Calculated properties

amorphous SiO₂ with a surface F density of 4.1 nm⁻², reaction SiMe3(NMe2) → SiMe3* + NMe2* (opening one of the surface's Si-O bonds; SiMe3(NMe2) = (dimethylamino)trimethylsilane), in-plane cell area 1.45 nm² by optB88-vdW//r²SCAN+rVV10 (remark: not checked against measurements; one patch of a glass that a learned potential made; the slab has a lower form) => ΔE, separated reactants → adsorbed products, annealed surface -1.39 eV
Al(C₂H₅)₃F(ads) → Al(C₂H₅)₂F(ads) + C₂H₅(ads) on RuAl(100) with Al termination by r²SCAN+rVV10//rev-vdW-DF2 (remark: this method puts whole depositions too far uphill) => ΔE_rxn (species adsorbed separately) -0.46 eV